First-principles data

Within LDA, a neutral Nb monovacancy (V(Nb)) in rhombohedral ZrNbCN (R3m) (28-atom simulation cell) is found to have a density of states within about 0.4 eV of the Fermi energy of 0.259 states/eV per atom.
Within LDA, the (11-20) surface of AlIr (R-3m) (5.6 Å film) is found to have an E_surf of 2.4 J/m2.
Within GGA-PBEsol, a Ge dopant on a Sb site (Ge(Sb)) in trigonal In3P2Sb (P3m1) (+2% (0001) biaxial strain ({111} of the parent cubic lattice), 1 out of 4 replaced) (remark: doubtful: the moment doesn't fit the electron count, so bands are partly filled on this k-mesh) is found to have a total spin magnetic moment of the cell of 0.631 μ_B and a maximum site-projected spin moment of 0.084 μ_B.
orthorhombic W2HfTiO8 (Cmm2) was studied in GGA-PBE, where its density of states within about 0.4 eV of the Fermi energy equals 0.420 states/eV per atom and its alloy formation enthalpy from the P-421m parent compounds WTiO4 and WHfO4 equals -1.983 meV atom⁻¹.
Within r2SCAN+D3(BJ)-ATM, tetragonal LaYAl2O6 (P4/mmm) is found to have an alloy formation enthalpy from the Pm-3m parent compounds LaAlO3 and YAlO3 of 5.759 meV atom⁻¹.
Within LDA, the (100) surface plane of orthorhombic NaBiS2 (Fdd2) (10.2-Å-thick slab) (remark: doubtful) is found to have an E_surf of 0.7 J/m2.
Within PBE0@PBE, the (11-20) surface plane of trigonal Mg2Zn2S3Se (P3m1) (3.9-Å-thick slab) is found to have a calculated minimum vertical band gap of 4.795 eV.
A sheet of GeAsSe was studied in PBE+D3(BJ), where its conduction band minimum below the vacuum level equals 3.8 eV.
Within GGA-PBE, a neutral Ca interstitial in CaS (R-3m) (under +1.2% of biaxial strain in the (111) plane, 32-atom cell) is found to have a greatest distance moved by any host atom of 0.456 Å.
cubic BaTaO3 (Pm-3m) was studied in GGA-PBE, where its density of states within about 0.4 eV of the Fermi energy equals 0.236 states/eV per atom.
The (010) surface of Na2Zn2S3 (P21/c) (7.1 Å film) was studied in GGA-PBEsol, where its E_surf equals 0.4 J/m2.
cubic LaLuB12 (Fm-3m) was studied in r²SCAN, where its density of states within about 0.4 eV of the Fermi energy equals 0.128 states/eV per atom.
orthorhombic Sc3Al2N5 (Immm) was studied in r²SCAN, where its Hill-averaged shear modulus GH equals 164.0 GPa, its Hill-averaged Young's modulus equals 397.7 GPa, its ν_VRH equals 0.213, its longitudinal sound speed in the polycrystalline material equals 10.31 km/s, its speed of sound (shear waves, polycrystal) equals 6.232 km/s and its Debye temperature from elastic constants equals 946.4 K.
Within revPBE+D3(BJ), a two-dimensional (2D) nanosheet of vulcanite (CuTe) (2L) is found to have a WF of 4.3 eV.
A S dopant on a N site (S(N)) (next to 1 Hf, 1 Nb and 4 Zr) in monoclinic Hf2Zr3NbN6 (P2/m) (1/12 substitution) was studied in RPBE, where its density of states within about 0.4 eV of the Fermi energy equals 0.326 states/eV per atom.
A neutral O monovacancy (V(O)) (next to 1 Mg and 3 Zn) in trigonal MgZnO2 (P3m1) (supercell size: 36 atoms, reference: pure elements) was studied in AM05 (remark: doubtful: it includes the strain energy of another functional's geometry), where its formation energy equals 4.6 eV.